Simulation summary

We ran PBE0-D3(BJ)/SMD//B3LYP-D4 with no outer waters on the aqueous equilibrium [Ni(H2O)6]²⁺ + C9H6NO⁻ ⇌ [Ni(C9H6NO)(H2O)4]⁺ + 2 H2O (ligand, in any protonation state: 8-hydroxyquinolinate) (remark: the same calculation in ωB97M-V/SMD missed its lab check; the method's mean absolute error on like measurements is 8.8 log units) and found that its log stability constant (log₁₀ K) at 25 °C is 18.9. When [Pd(H2O)4]²⁺ + Cl⁻ = [PdCl(H2O)3]⁺ + H2O in aqueous solution is calculated with r2SCAN-D4/SMD//B3LYP-D4 with 12 explicit outer waters (remark: the same calculation in ωB97M-V/SMD missed its lab check; the method's mean absolute error on like measurements is 1.9 log units; a structure keeps a stray imaginary mode), the log stability constant (log₁₀ K) at 25 °C is 5.0.